Calculated properties

crystal	space group	functional	calculated min. direct gap [eV]
ordered Cd0.8Mg0.2Se0.2Te0.8	I-4m2	HSE06 hybrid DFT	1.712